Simulation summary

prereaction complex for gas-phase formation of MoO(OSi(OSiH3)3)Cl3 and HCl from MoOCl4 and Si(OH)(OSiH3)3, singlet; second reactant: a molecular model of a lone silanol; surface modeled: silica by ωB97X-D3(BJ) → ΔS with respect to the free reactants at 298 K and 1 bar -201.7 J/(mol K), sum of Hirshfeld atomic charges Σq over the fragment from reactant 1 0.00 e
product complex (PC) for the ligand exchange Nb(CH3O)5(g) + AlH3(g) → NbH(CH3O)4(g) + AlH2(CH3O)(g), singlet state by ωB97X-D3(BJ) → ΔS with respect to the free reactants at 298 K and 1 bar -181.5 J/(mol K), r_O–Al (extra reactant–reactant bond) 1.83 angstrom, O-Al Mayer bond order (extra bond between the reactants) 0.67, sum of Hirshfeld atomic charges Σq over the fragment from reactant 1 0.18 e
product complex (PC) for the ligand exchange Al(C2H5)3(g) + Si2H6(g) → AlH(C2H5)2(g) + CH3CH2SiH2SiH3(g), singlet state by ωB97X-D3(BJ) → ΔS with respect to the free reactants at 298 K and 1 bar -164.5 J/(mol K), r_Al–Si (extra reactant–reactant bond) 3.05 angstrom, Al-Si Mayer bond order (extra bond between the reactants) 0.14, r_Al–H (extra reactant–reactant bond) 1.95 angstrom, Al-H Mayer bond order (extra bond between the reactants) 0.20, sum of Hirshfeld atomic charges Σq over the fragment from reactant 1 0.01 e
association complex formed by RuF5 and BH3 in the gas phase before they exchange ligands to yield RuHF4 and BH2F, 2S + 1 = 4 by ωB97X-D3(BJ) → ΔS with respect to the free reactants at 298 K and 1 bar -112.2 J/(mol K), sum of Hirshfeld atomic charges Σq over the fragment from reactant 1 -0.24 e, net spin population on the first reactant fragment 2.09
product complex of the gas-phase ligand exchange Al(N(CH3)2)3 + BH3 → AlH(N(CH3)2)2 + BH2N(CH3)2, singlet state by ωB97X-D3(BJ) → ΔS with respect to the free reactants at 298 K and 1 bar -181.5 J/(mol K), r_N–B (extra reactant–reactant bond) 1.61 angstrom, N-B Mayer bond order (extra bond between the reactants) 0.72, sum of Hirshfeld atomic charges Σq over the fragment from reactant 1 0.34 e
reactant complex of the gas-phase ligand exchange IrCp(CO)2 + AlH3 → IrH(CO)2 + AlH2Cp, singlet state by ωB97X-D3(BJ) → ΔS with respect to the free reactants at 298 K and 1 bar -156.4 J/(mol K), r_Ir–Al (extra reactant–reactant bond) 2.66 angstrom, Ir-Al Mayer bond order (extra bond between the reactants) 0.46, sum of Hirshfeld atomic charges Σq over the fragment from reactant 1 0.42 e
gas-phase adduct of BCl3 with HCOOH preceding protonolysis to BCl2OCHO and HCl, singlet state by ωB97X-D3(BJ) → ΔS with respect to the free reactants at 298 K and 1 bar -163.3 J/(mol K), sum of Hirshfeld atomic charges Σq over the fragment from reactant 1 -0.33 e
association complex formed by InCl3 and AlH(CH3)2 in the gas phase before they exchange ligands to yield InHCl2 and Al(CH3)2Cl, singlet state by ωB97X-D3(BJ) → ΔS with respect to the free reactants at 298 K and 1 bar -170.8 J/(mol K), r_In–C (extra reactant–reactant bond) 2.25 angstrom, In-C Mayer bond order (extra bond between the reactants) 0.63, sum of Hirshfeld atomic charges Σq over the fragment from reactant 1 -0.07 e
product complex (PC) for the ligand exchange TiCl4(g) + Al(CH3)3(g) → Ti(CH3)Cl3(g) + Al(CH3)2Cl(g), singlet state by ωB97X-D3(BJ) → ΔS with respect to the free reactants at 298 K and 1 bar -155.4 J/(mol K), r_Cl–Al (extra reactant–reactant bond) 2.30 angstrom, Cl-Al Mayer bond order (extra bond between the reactants) 0.59, sum of Hirshfeld atomic charges Σq over the fragment from reactant 1 -0.04 e
the reactant complex of the gas-phase reaction SiCl3(CH2CH2CH3) + Si(OH)2(OSiH3)2 → Si(OH)(OSiH3)2(OSiCl2(CH2CH2CH3)) + HCl, singlet; second reactant: a molecular model of a geminal silanol; surface modeled: silica by ωB97X-D3(BJ) → ΔS with respect to the free reactants at 298 K and 1 bar -183.3 J/(mol K), sum of Hirshfeld atomic charges Σq over the fragment from reactant 1 0.10 e
gas-phase encounter complex of WCl5 and SiF(OSiH3)3 leading to WCl4F and SiCl(OSiH3)3, doublet; second reactant: a molecular model of a fluoride; surface modeled: silica by ωB97X-D3(BJ) → ΔS with respect to the free reactants at 298 K and 1 bar -205.1 J/(mol K), r_W–O (extra reactant–reactant bond) 2.27 angstrom, W-O Mayer bond order (extra bond between the reactants) 0.27, sum of Hirshfeld atomic charges Σq over the fragment from reactant 1 -0.04 e, net spin population on the first reactant fragment 0.98
the reactant complex of the gas-phase reaction NH3 + cyclo[OSiH2OSiH2] → NH2SiH2OSiH2OH, singlet; second reactant: a molecular model of a siloxane ring of two Si; surface modeled: silica by ωB97X-D3(BJ) → ΔS with respect to the free reactants at 298 K and 1 bar -129.5 J/(mol K), sum of Hirshfeld atomic charges Σq over the fragment from reactant 1 0.29 e
reactant complex (RC) of the oxidative addition Ru(CO)3(g) + N2H4(g) → Ru(NH2)2(CO)3(g), singlet state by ωB97X-D3(BJ) → ΔS with respect to the free reactants at 298 K and 1 bar -161.6 J/(mol K), sum of Hirshfeld atomic charges Σq over the fragment from reactant 1 -0.23 e
product complex (PC) for the ligand exchange ZrCl4(g) + Al(C2H5)3(g) → Zr(C2H5)Cl3(g) + Al(C2H5)2Cl(g), singlet state by ωB97X-D3(BJ) → ΔS with respect to the free reactants at 298 K and 1 bar -161.2 J/(mol K), r_Cl–Al (extra reactant–reactant bond) 2.30 angstrom, Cl-Al Mayer bond order (extra bond between the reactants) 0.59, sum of Hirshfeld atomic charges Σq over the fragment from reactant 1 0.01 e
gas-phase adduct of Ga(C2H5)3 with CH3OH preceding protonolysis to Ga(C2H5)2(CH3O) and C2H6, singlet state by ωB97X-D3(BJ) → ΔS with respect to the free reactants at 298 K and 1 bar -157.1 J/(mol K), sum of Hirshfeld atomic charges Σq over the fragment from reactant 1 -0.22 e
an intermediate of the gas-phase ligand exchange TaF5 + AlCl3 → TaClF4 + AlCl2F, singlet, with both the old and the new bonds by ωB97X-D3(BJ) → ΔS with respect to the free reactants at 298 K and 1 bar -164.7 J/(mol K), sum of Hirshfeld atomic charges Σq over the fragment from reactant 1 0.01 e
HfI4···SiCl2 reactant complex on the gas-phase insertion pathway to Hf(SiCl2I)I3, singlet state by ωB97X-D3(BJ) → ΔS with respect to the free reactants at 298 K and 1 bar -152.7 J/(mol K), r_Hf–Cl (extra reactant–reactant bond) 2.58 angstrom, Hf-Cl Mayer bond order (extra bond between the reactants) 0.53, sum of Hirshfeld atomic charges Σq over the fragment from reactant 1 0.04 e
gas-phase adduct of MoCl5 with CH3OH preceding protonolysis to Mo(CH3O)Cl4 and HCl, spin multiplicity 2 by ωB97X-D3(BJ) → ΔS with respect to the free reactants at 298 K and 1 bar -159.0 J/(mol K), sum of Hirshfeld atomic charges Σq over the fragment from reactant 1 -0.17 e, net spin population on the first reactant fragment 1.00
product complex of the gas-phase reaction HF + Si(OH)3(Si(OH)3) → SiH(OH)3 + SiF(OH)3, singlet; second reactant: a molecular model of an oxygen vacancy, which is an Si-Si bond; surface modeled: silica by ωB97X-D3(BJ) → ΔS with respect to the free reactants at 298 K and 1 bar -135.6 J/(mol K), sum of Hirshfeld atomic charges Σq over the fragment from reactant 1 -0.28 e
reactant-side complex (gas-phase silylation, CuCl + Si2H6 → Cu(SiH3) + SiH3Cl), singlet state by ωB97X-D3(BJ) → ΔS with respect to the free reactants at 298 K and 1 bar -131.3 J/(mol K), r_Cu–H (extra reactant–reactant bond) 1.61 angstrom, Cu-H Mayer bond order (extra bond between the reactants) 0.37, sum of Hirshfeld atomic charges Σq over the fragment from reactant 1 -0.08 e
product complex of the gas-phase reaction Hf(CH3O)(MeCp)2(CH3) + HOSiH2OSiH2OH → Hf(OSiH2OSiH2OH)(CH3O)(MeCp)(CH3) + MeCpH, singlet; second reactant: a molecular model of a pair of neighbouring silanols; surface modeled: silica; MeCpH: 1-methylcyclopentadiene by ωB97X-D3(BJ) → ΔS with respect to the free reactants at 298 K and 1 bar -190.7 J/(mol K), r_Hf–O (extra reactant–reactant bond) 2.47 angstrom, Hf-O Mayer bond order (extra bond between the reactants) 0.26, sum of Hirshfeld atomic charges Σq over the fragment from reactant 1 0.20 e
the reactant complex of the gas-phase oxygen transfer RhCp + N2O → RhOCp + N2, triplet by ωB97X-D3(BJ) → ΔS with respect to the free reactants at 298 K and 1 bar -123.5 J/(mol K), r_Rh–N (extra reactant–reactant bond) 2.06 angstrom, Rh-N Mayer bond order (extra bond between the reactants) 0.25, sum of Hirshfeld atomic charges Σq over the fragment from reactant 1 -0.03 e, net spin population on the first reactant fragment 1.89
the reactant complex of the gas-phase oxidative addition Ru(CO)4 + NH3 → RuH(NH2)(CO)4, singlet by ωB97X-D3(BJ) → ΔS with respect to the free reactants at 298 K and 1 bar -151.3 J/(mol K), sum of Hirshfeld atomic charges Σq over the fragment from reactant 1 -0.26 e
product complex of the gas-phase ligand exchange Cu(iPr-amd) + AlCl3 → CuCl + Al(iPr-amd)Cl2, singlet; iPr-amd: N,N'-diisopropylacetamidinate by ωB97X-D3(BJ) → ΔS with respect to the free reactants at 298 K and 1 bar -185.7 J/(mol K), r_Cu–Cl (extra reactant–reactant bond) 2.21 angstrom, Cu-Cl Mayer bond order (extra bond between the reactants) 0.57, r_C–Al (extra reactant–reactant bond) 2.29 angstrom, C-Al Mayer bond order (extra bond between the reactants) 0.15, sum of Hirshfeld atomic charges Σq over the fragment from reactant 1 0.36 e
reactant complex (RC) of the oxidative addition Pt(CH3)2(g) + N2H4(g) → Pt(CH3)2(NH2)2(g), singlet state by ωB97X-D3(BJ) → ΔS with respect to the free reactants at 298 K and 1 bar -150.8 J/(mol K), sum of Hirshfeld atomic charges Σq over the fragment from reactant 1 -0.18 e
intermediate complex in the ligand exchange B(CH3)3 + AlH3 → BH(CH3)2 + AlH2(CH3) in the gas phase, 2S+1 = 1, both reactant-side and product-side bonds present by ωB97X-D3(BJ) → ΔS with respect to the free reactants at 298 K and 1 bar -162.2 J/(mol K), r_B–Al (extra reactant–reactant bond) 2.21 angstrom, B-Al Mayer bond order (extra bond between the reactants) 0.33, sum of Hirshfeld atomic charges Σq over the fragment from reactant 1 -0.09 e
pre-reaction complex of the gas-phase addition WO2Cl2 + N2H4 → WO(NH2NH)(OH)Cl2, singlet state by ωB97X-D3(BJ) → ΔS with respect to the free reactants at 298 K and 1 bar -168.0 J/(mol K), sum of Hirshfeld atomic charges Σq over the fragment from reactant 1 -0.32 e
the reactant complex of the gas-phase reaction Hf(MeCp)2(CH3)2 + Si(O)(OSiH3)2 → Hf(OSi(CH3)(OSiH3)2)(MeCp)2(CH3), singlet; second reactant: a molecular model of a silanone, which is an Si=O; surface modeled: silica by ωB97X-D3(BJ) → ΔS with respect to the free reactants at 298 K and 1 bar -211.2 J/(mol K), sum of Hirshfeld atomic charges Σq over the fragment from reactant 1 0.55 e
product complex (PC) for the ligand exchange PtCl2(CO)2(g) + Al(CH3)3(g) → Pt(CH3)Cl(CO)2(g) + Al(CH3)2Cl(g), singlet state by ωB97X-D3(BJ) → ΔS with respect to the free reactants at 298 K and 1 bar -168.3 J/(mol K), r_Cl–Al (extra reactant–reactant bond) 2.39 angstrom, Cl-Al Mayer bond order (extra bond between the reactants) 0.50, sum of Hirshfeld atomic charges Σq over the fragment from reactant 1 0.14 e
the product complex of the gas-phase ligand exchange MoO2I2 + Al(CH3)3 → MoO2(CH3)I + Al(CH3)2I, singlet by ωB97X-D3(BJ) → ΔS with respect to the free reactants at 298 K and 1 bar -176.4 J/(mol K), r_O–Al (extra reactant–reactant bond) 1.85 angstrom, O-Al Mayer bond order (extra bond between the reactants) 0.65, sum of Hirshfeld atomic charges Σq over the fragment from reactant 1 -0.02 e
reactant complex of the gas-phase reaction Hf(CH3O)3Cp + Si(OH)2(OSiH3)2 → Hf(OSi(OH)(OSiH3)2)(CH3O)3 + CpH, singlet; second reactant: a molecular model of a geminal silanol; surface modeled: silica by ωB97X-D3(BJ) → ΔS with respect to the free reactants at 298 K and 1 bar -241.2 J/(mol K), sum of Hirshfeld atomic charges Σq over the fragment from reactant 1 0.00 e
the product complex of the gas-phase reaction MoO2Br2 + Si(OCH3)(OSiH3)3 → MoO2(OSi(OSiH3)3)Br + CH3Br, singlet; second reactant: a molecular model of a methoxy group; surface modeled: silica by ωB97X-D3(BJ) → ΔS with respect to the free reactants at 298 K and 1 bar -208.3 J/(mol K), sum of Hirshfeld atomic charges Σq over the fragment from reactant 1 0.15 e